Task: estimate the HSEsol result for Mo3WSe12 (space group P4) (remark: doubtful: the step to a band edge, which was taken from another method's bands, may not hold here).
Answer: calculated band gap E_g 0.66 eV